Within r2SCAN with HSE06 band edges, interstitial H in Ca5Si2N6 (space group C2/m) is found to have a transition level above valence band (+1/-1) of 2.00 eV and a transition level below conduction band (+1/-1) of 1.73 eV.
F on O's site next to Sn on Ga's site in InGaZnO4 (space group P2/m) (an ordered alloy) was studied in r²SCAN, where its lowest energy found relative to the nearest pair (charge +2, 3.79 Å apart) equals -0.41 eV, its lowest energy found relative to the nearest pair (charge +2, 3.92 Å apart) equals -0.43 eV and its lowest energy found relative to the nearest pair (charge +2, 3.94 Å apart) equals -0.45 eV.